Q: What does rev-vdW-DF2 give for tetragonal BaCaO₆Ta₂ (P4/mmm)?
A: The density of states within about 0.4 eV of the Fermi level is 0.255 states/eV per atom.

Task: estimate the HSE06 result for rhombohedral Bi₄BrI₃Pb₈ (R-3m) (remark: doubtful: it includes the strain energy of another functional's geometry).
Answer: formation energy -0.29 eV per atom

Task: estimate the r2SCAN result for a neutral selenium vacancy (V_Se) in monoclinic Pb₇S₄Se₄Sn (P2/m) (simulation box of 32 atoms).
Answer: mean outward shift of the defect site's first shell of neighbours -0.113 Å and largest shift of a host atom 0.241 Å

Task: estimate the PBEsol result for orthorhombic AuGaSrZn₂ (Fmm2).
Answer: volume 20.2 Å³ per atom

Task: estimate the HSE12s result for gallium incorporated on the gold sublattice (Ga_Au) in trigonal Au₂In₂Sn (P-3m1) (site fraction 1/12).
Answer: density of states within about 0.4 eV of the Fermi level 0.374 states/eV per atom

Q: What does r2SCAN+rVV10 give for tungsten incorporated on the niobium sublattice (W_Nb) in tetragonal CaNb₂Ru₃ (P4/mmm) (site fraction 1/8)?
A: The substitution energy is 1.29 eV.

Task: estimate the r2SCAN+rVV10 result for monoclinic S₂Se₄Sn₂Zr (C2/m) (remark: doubtful: it includes the strain energy of another functional's geometry).
Answer: formation energy -0.82 eV per atom

Task: estimate the mTASK result for neutral antisite tantalum on the palladium sublattice (Ta_Pd) in tetragonal Nb₅PdTa₂ (I4/mmm) (simulation box of 32 atoms).
Answer: density of states within about 0.4 eV of the Fermi level 0.956 states/eV per atom